Q: What does r2SCAN+rVV10 give for SnHgK in C2/m, no. 12?
A: The compression modulus is 29 GPa.

Task: estimate the r2SCAN result for PtOs<sub>6</sub>B<sub>7</sub> in P-6m2, no. 187.
Answer: compression modulus 356 GPa

Task: estimate the r2SCAN result for Ni2VTe2 in P4mm.
Answer: compression modulus 73 GPa

Q: What does PBEsol give for Tl<sub>2</sub>Pd<sub>9</sub>CoAs<sub>2</sub> in Cmm2, no. 35?
A: The compression modulus is 165 GPa.

Task: estimate the r2SCAN result for MnCoO<sub>2</sub> in Pmn2<sub>1</sub>, no. 31.
Answer: compression modulus 84 GPa

Task: estimate the r2SCAN+D4 result for SbAs in R-3m, no. 166.
Answer: compression modulus 30 GPa

Q: What does r2SCAN give for VCr<sub>2</sub>MnTe<sub>6</sub> in R-3, no. 148?
A: The compression modulus is 46 GPa.

Q: What does r2SCAN+rVV10 give for BiPbBa<sub>3</sub>K in Pmc2<sub>1</sub>, no. 26?
A: The compression modulus is 14 GPa.

Q: What does r2SCAN give for Al<sub>3</sub>CoO<sub>6</sub> in R32, no. 155?
A: The compression modulus is 259 GPa.

Q: What does r2SCAN give for Al<sub>2</sub>ScYO<sub>6</sub> in C2/c, no. 15?
A: The compression modulus is 148 GPa.

Task: estimate the r2SCAN result for Ni<sub>2</sub>CoFeB<sub>2</sub> in Fmm2, no. 42.
Answer: compression modulus 257 GPa

Q: What does r2SCAN give for Mn<sub>2</sub>ErSi<sub>2</sub> in I4/mmm, no. 139?
A: The compression modulus is 133 GPa.

Task: estimate the r2SCAN result for AlNi<sub>2</sub>MnBaAs<sub>2</sub> in I4/mmm, no. 139.
Answer: compression modulus 73 GPa

Q: What does r2SCAN give for AgBI<sub>4</sub> in P-42c, no. 112?
A: The compression modulus is 12 GPa.

Q: What does r2SCAN give for cubic perovskite BaCrO3 in Pm-3m?
A: The compression modulus is 180 GPa.

Task: estimate the r2SCAN result for MoMnTeO<sub>6</sub> in P2<sub>1</sub>2<sub>1</sub>2, no. 18.
Answer: compression modulus 56 GPa

Task: estimate the r2SCAN+rVV10 result for NaMoGeP3 in P3m1.
Answer: compression modulus 70 GPa

Q: What does r2SCAN give for Ce2Co3Al in R-3m?
A: The compression modulus is 106 GPa.

Q: What does r2SCAN+rVV10 give for YBe[BO3(OH)](OH) in P21/c?
A: The compression modulus is 144 GPa.

Q: What does r2SCAN give for Sn<sub>2</sub>RhRu<sub>3</sub>Fe<sub>2</sub> in Pn-3m, no. 224?
A: The compression modulus is 216 GPa.

Q: What does r2SCAN give for NiTi<sub>2</sub>B<sub>3</sub> in Pmmm, no. 47?
A: The compression modulus is 238 GPa.

Q: What does r2SCAN give for GaCo<sub>3</sub>Zr<sub>3</sub>Si<sub>2</sub> in Pnma, no. 62?
A: The compression modulus is 149 GPa.

Task: estimate the r2SCAN result for Os<sub>6</sub>Fe<sub>12</sub>ScY<sub>5</sub>B<sub>12</sub> in R-3m, no. 166.
Answer: compression modulus 191 GPa

Q: What does r2SCAN+U give for Cu<sub>3</sub>Na<sub>3</sub>O<sub>4</sub> in C2/m, no. 12?
A: The compression modulus is 70 GPa.

Task: estimate the r2SCAN result for L-SbOF in Pnma, no. 62.
Answer: compression modulus 17 GPa

Task: estimate the r2SCAN+rVV10 result for Zr<sub>4</sub>Y<sub>4</sub>O<sub>5</sub>N<sub>4</sub>I<sub>6</sub> in Immm, no. 71.
Answer: compression modulus 42 GPa

Q: What does r2SCAN give for BiPt<sub>2</sub>Y<sub>5</sub> in I4/mcm, no. 140?
A: The compression modulus is 68 GPa.

Q: What does r2SCAN give for CrV<sub>2</sub>C<sub>2</sub> in I4/mmm, no. 139?
A: The compression modulus is 225 GPa.

Task: estimate the r2SCAN result for IrMn<sub>5</sub>Ti<sub>6</sub> in Immm, no. 71.
Answer: compression modulus 122 GPa

Task: estimate the r2SCAN result for Al<sub>7</sub>NiLa<sub>2</sub> in I4<sub>1</sub>md, no. 109.
Answer: compression modulus 81 GPa

Q: What does r2SCAN give for Zr<sub>2</sub>Sr<sub>3</sub>O<sub>7</sub> in I4/mmm, no. 139?
A: The compression modulus is 140 GPa.

Task: estimate the r2SCAN+rVV10 result for CdSrK<sub>2</sub>Sb<sub>2</sub> in Pmc2<sub>1</sub>, no. 26.
Answer: compression modulus 27 GPa